When NaCu15Zn8Sn8S32 (space group P-4) is calculated with r2SCANh, the volume is 20.1 Å³/atom. We ran the study of a defect (r2SCAN, along one configuration coordinate) on substitutional Li on the Mg site (Li_{Mg}) in magnesium phosphide (Mg3P2) (space group P42/nmc, tetragonal) and found that its room-temperature width of the acceptor's emission band is 0.33 eV and its defect's Huang-Rhys factor is 8.7. We ran r2SCAN+U on the (101) surface of TaTiCoO6 (space group P42nm, tetragonal) (NM calculation) (remark: may be polar) and found that its surface energy is 1.64 J/m2. When GaPaSe4 (space group C2/m) is calculated with DFT-r2SCAN, the magnetic moment is 0.00 μB/atom.